Computed values

MACE-MPA-0+D3(BJ) (machine-learned potential) gives HfO2 (P42/nmc) (at 2 GPa) a softest optical mode frequency at q = 0 (negative if unstable) of 92.05 cm⁻¹. GGA-PBEsol predicts that SnTi₂Pb₃O₉ (#8) (+3% shear, axes [001] and [010]) has a mh* (harmonic average over directions) of 0.569 m_0, a total energy per atom referenced to zero strain of 2.113 meV atom⁻¹ and a shear stress component of 2.112 GPa. GGA-PBE gives BeCdSSe (#156) (remark: doubtful) a direction-averaged optical dielectric constant of 6.540 and a directionally averaged long-wavelength refractive index of 2.557. rigid-ion Morse (force field) predicts that Zr₂BaCaO₆ (#38) has a V/N of 14 Å³/atom. GGA-PBEsol predicts that YS (#225) (in the unit cell of ScS) has a mean NN distance of 2.573 angstrom and a mean Y-site bond distance (CN = 6) of 2.573 angstrom. MACE-MPA-0+D3(BJ) (machine-learned potential) gives HgCdTe₂ (#156) (at a pressure of 2 GPa) a V/N of 34 Å³/atom. rVV10 predicts that ZrVS₂Te₂ (#187) has a net spin moment of 0.1 μ_B/atom. GGA-PBE gives hexagonal-diamond Ge (biaxially strained by +0.75% in the (0001) plane) a total energy per atom referenced to zero strain of 0.972 meV atom⁻¹ and an average in-plane stress (tensile positive) of 0.974 GPa. GW (G0W0 from PBE) gives PtRb₂Cl₆ (#225) (in the unit cell of K₂PtCl₆) a calculated bandgap of 4.0 eV. r²SCAN predicts that BaSrTiPbO6 (F-43m) has an effective mass of electrons of 0.37 m_0. PBE0@PBE gives alpha-NaAlO2 (R-3m) (+0.5% uniaxial strain along [1-100]) a calculated minimum direct energy gap of 7.146 eV. GGA-PBEsol gives Nb₅C₂N₃ (#166) an enthalpy of formation of -1.0 eV/atom.